Calculated properties

At the r²SCAN+rVV10 level, the (0001) surface plane of CaSnS2 in R-3m, no. 166 shows an ionization potential of 4.58 eV.